K2CdSnO4 [C2] | HSE06 with spin-orbit coupling where it matters, at 300 K | density-of-states mass of the holes in HSE06 2.84 mₑ
In₂MgN₂ [#166] | DFT-HSE06 | calculated least direct gap 1.12 eV | calculated band gap with spin-orbit coupling 1.05 eV